First-principles data

CCSD(T)//ωB97X-D3(BJ) predicts that the gas-phase dissociative ionization e⁻ + Si(SiH3)F3 → SiF3 + SiH3⁺ + 2 e⁻ (remark: not checked against measurements) has a minimum energy thermochemically required for the reaction at 0 K of 11.65 eV. ωB97M-V//ωB97X-D3(BJ) predicts that the gas-phase dissociative electron attachment e⁻ + BrCN → CN⁻ + Br (parent molecule: cyanogen bromide) (remark: not checked against measurements) has a minimum energy thermochemically required for the reaction at 0 K of -0.24 eV. ωB97M-V//ωB97X-D3(BJ) gives the gas-phase ion-pair formation e⁻ + In(NMe2)3 → In(NMe2)2⁺ + NMe2⁻ + e⁻ (remark: not checked against measurements; a ground state's spin is unsure) a minimum energy thermochemically required for the reaction at 0 K of 8.27 eV. CCSD(T)//ωB97X-D3(BJ) gives the gas-phase ion-pair formation e⁻ + ZrOF → ZrO⁺ + F⁻ + e⁻ (remark: not checked against measurements) a minimum energy thermochemically required for the reaction at 0 K of 9.80 eV. B2GP-PLYP-D3(BJ)//ωB97X-D3(BJ) gives the gas-phase dissociative electron attachment e⁻ + pyridine → C5H4N⁻ (SMILES [c]1ccncc1) + H (remark: not checked against measurements) a minimum energy thermochemically required for the reaction at 0 K of 3.31 eV. r2SCAN-D4//ωB97X-D3(BJ) predicts that the gas-phase dissociative ionization e⁻ + SeEtF → SeF + C2H5⁺ + 2 e⁻ (remark: not checked against measurements) has a minimum energy thermochemically required for the reaction at 0 K of 10.81 eV. B2GP-PLYP-D3(BJ)//ωB97X-D3(BJ) gives the electron-induced loss of a singly charged fluorine cation from gas-phase PFCl$_{2}$ leaving neutral PCl$_{2}$ and 2 free electrons (remark: not checked against measurements) a minimum energy thermochemically required for the reaction at 0 K of 22.28 eV. ωB97M-V//ωB97X-D3(BJ) gives the gas-phase dissociative electron attachment e⁻ + B(CH2Ph)Cl2 → B(CH2Ph)Cl + Cl⁻ (remark: not checked against measurements) a minimum energy thermochemically required for the reaction at 0 K of 1.71 eV.